Simulation summary

clean W(110), ZrCl4 adsorbed on a full inhibitor layer of butanethiol (bound by BuSH → C4H9S* + ½ H2; 6.1 per nm²), 1.48 nm² of surface per supercell by r2SCAN+rVV10 => shortest distance from the molecule's Zr to an inhibitor's H 2.96 Å, height of the precursor's Zr above the undisturbed layer's top heavy atom 3.6 Å, net Bader charge of the adsorbed molecule -0.17 e